compound  space group  functional  bulk modulus [GPa]
In<sub>8</sub>Al<sub>2</sub>P<sub>8</sub>BiSb  Pm  PET-MAD-S 1.6 (machine-learned potential)  60